Computed values

hexagonal InGdO₃
functional: r2SCAN
remark: without scattering by spins
phononic thermal conductivity κ_ph parallel to the crystallographic a axis at 300 K from the BTE at the r2SCAN level: 11.59 W/mK
κ_lat,b (300 K, BTE, r2SCAN): 11.59 W/mK
κ_ph ∥ c (300 K, BTE, r2SCAN): 13.14 W/mK
isotope-pure κ_ph at T = 300 K, averaged over directions (BTE, r2SCAN): 12.30 W/mK
highest principal lattice thermal conductivity (LTC) at 300 K from an r2SCAN phonon BTE calculation: 13.14 W/mK

Sr3CaO4 (Cmmm)
functional: r2SCAN+rVV10
phononic thermal conductivity κ_ph parallel to the crystallographic a axis at 300 K from the BTE at the r2SCAN level: 8.23 W/mK
κ_lat,b (300 K, BTE, r2SCAN): 7.38 W/mK
κ_ph ∥ c (300 K, BTE, r2SCAN): 8.58 W/mK
Λ_50 at 300 K (phonon BTE, r2SCAN): 70.9 nm
isotope-pure κ_ph at T = 300 K, averaged over directions (BTE, r2SCAN): 8.09 W/mK
Γ_4ph/Γ_total of heat-carrying phonons at 300 K (r2SCAN, BTE): 8.5 %

zinc blende AlAs (F-43m, No. 216)
functional: r2SCAN+rVV10
phononic thermal conductivity κ_ph parallel to the crystallographic a axis at 300 K from the BTE at the r2SCAN level: 100.20 W/mK
κ_lat,b (300 K, BTE, r2SCAN): 100.20 W/mK
κ_ph ∥ c (300 K, BTE, r2SCAN): 100.20 W/mK
Λ_50 at 300 K (phonon BTE, r2SCAN): 385.4 nm
isotope-pure κ_ph at T = 300 K, averaged over directions (BTE, r2SCAN): 100.20 W/mK
Γ_4ph/Γ_total of heat-carrying phonons at 300 K (r2SCAN, BTE): 17.7 %
experiment: thermal conductivity 0.8 W/(cm K) (zincblende), thermal conductivity 0.91 W/(cm K), or 91 W/(m K)

ScGaB₂O₆ (R-3, No. 148)
functional: r2SCAN
phononic thermal conductivity κ_ph parallel to the crystallographic a axis at 300 K from the BTE at the r2SCAN level: 15.19 W/mK
κ_lat,b (300 K, BTE, r2SCAN): 15.19 W/mK
κ_ph ∥ c (300 K, BTE, r2SCAN): 12.73 W/mK
Λ_50 at 300 K (phonon BTE, r2SCAN): 40.9 nm
isotope-pure κ_ph at T = 300 K, averaged over directions (BTE, r2SCAN): 14.58 W/mK
Γ_4ph/Γ_total of heat-carrying phonons at 300 K (r2SCAN, BTE): 3.0 %

MoSc₆O₁₂ (R-3, No. 148)
functional: r2SCAN
phononic thermal conductivity κ_ph parallel to the crystallographic a axis at 300 K from the BTE at the r2SCAN level: 4.32 W/mK
κ_lat,b (300 K, BTE, r2SCAN): 4.32 W/mK
κ_ph ∥ c (300 K, BTE, r2SCAN): 5.77 W/mK
Λ_50 at 300 K (phonon BTE, r2SCAN): 30.0 nm
isotope-pure κ_ph at T = 300 K, averaged over directions (BTE, r2SCAN): 4.81 W/mK
Γ_4ph/Γ_total of heat-carrying phonons at 300 K (r2SCAN, BTE): 13.5 %

RuAsTe (P2₁/c, No. 14)
functional: r2SCAN+rVV10
phononic thermal conductivity κ_ph parallel to the crystallographic a axis at 300 K from the BTE at the r2SCAN level: 23.31 W/mK
κ_lat,b (300 K, BTE, r2SCAN): 24.84 W/mK
κ_ph ∥ c (300 K, BTE, r2SCAN): 25.62 W/mK
Λ_50 at 300 K (phonon BTE, r2SCAN): 89.5 nm
isotope-pure κ_ph at T = 300 K, averaged over directions (BTE, r2SCAN): 26.53 W/mK
Γ_4ph/Γ_total of heat-carrying phonons at 300 K (r2SCAN, BTE): 2.9 %

Gd₂SeI₂ (R-3m, No. 166)
functional: r2SCAN+rVV10
remark: without scattering by electrons or spins; metallic, and in good metals electrons carry most of the heat; the lattice part leaves out scattering by electrons, so may be too high
phononic thermal conductivity κ_ph parallel to the crystallographic a axis at 300 K from the BTE at the r2SCAN level: 5.02 W/mK
κ_lat,b (300 K, BTE, r2SCAN): 5.02 W/mK
κ_ph ∥ c (300 K, BTE, r2SCAN): 1.03 W/mK
isotope-pure κ_ph at T = 300 K, averaged over directions (BTE, r2SCAN): 3.71 W/mK
highest principal lattice thermal conductivity (LTC) at 300 K from an r2SCAN phonon BTE calculation: 5.02 W/mK

SrZrB₂O₆ (R-3, No. 148)
functional: r2SCAN
phononic thermal conductivity κ_ph parallel to the crystallographic a axis at 300 K from the BTE at the r2SCAN level: 5.24 W/mK
κ_lat,b (300 K, BTE, r2SCAN): 5.24 W/mK
κ_ph ∥ c (300 K, BTE, r2SCAN): 3.50 W/mK
Λ_50 at 300 K (phonon BTE, r2SCAN): 17.0 nm
isotope-pure κ_ph at T = 300 K, averaged over directions (BTE, r2SCAN): 4.73 W/mK
Γ_4ph/Γ_total of heat-carrying phonons at 300 K (r2SCAN, BTE): 9.1 %